Calculated properties

TiV3Te8 in R-3m, rhombohedral, all spins aligned parallel
functional: LDA
theoretical band gap: 0.00 eV